BaCaSbH (P63mc) was studied in DD-RSH-CAM, where its computed bandgap equals 2.49 eV. HfNbSi2C4 (P3m1) was studied in LAK, where its reflectance R at λ = 589 nm equals 25.47 %, its index of refraction at 589 nm equals 2.660, its k (589 nm) equals 0.938, its index of refraction at 193 nm equals 2.817 and its k (193 nm) equals 1.782. Zr3Co3Zn2Hg (Amm2) was studied in PBEsol, where its mean density of states in a window of roughly ±0.4 eV centred on EF equals 0.877 states/eV per atom, its spin polarisation of the electronic states near the Fermi level equals -3.80 % and its maximum spin magnetic moment on a single atom equals 0.359 μB. Within LDA, Ti3WRu3Co (P4mm) is found to have a mean density of states in a window of roughly ±0.2 eV centred on EF of 0.734 states/eV per atom, a spin polarisation of the electronic states near the Fermi level of -7.67 % and a maximum spin magnetic moment on a single atom of 0.317 μB.